Computed values

Si(100)-(2×1), with one F on each dimer atom, surface Si atom (bonded to F and 2 Si, and to F of the adsorbate; 1.4 Å below the adsorbate-free surface's top heavy atom; one of 2 alike) beside reacted F2 (split into 2 × F (on Si)), coverage 0.85 per nm² by r²SCAN on r²SCAN+rVV10 geometries (remark: other products may be lower) → ground-state partial charge on Si from Bader analysis 1.61 e, final-state Bader charge of Si, including the core-hole charge 0.92 e
α-cristobalite SiO₂(101) surface with 4.9 single silanol groups per nm², C atom (in C8H14HfNO; bonded to 3 H and O) of the adsorbed product of the step O-Hf(C5H5)(NMe2)2* + MeOH → O-Hf(C5H5)(NMe2)(OMe)* + HNMe2 (earlier: HfCp(NMe2)3 binds at O-H and loses NMe2 as HNMe2), surface coverage 0.61 nm⁻² by PBEsol ΔSCF on r²SCAN+rVV10 geometries (remark: its lab check passed, but had no case like this; the product may have lower forms) → BE(C 1s) relative to E_vac of the surface prior to adsorption (single-line experimental calibration) 291.90 eV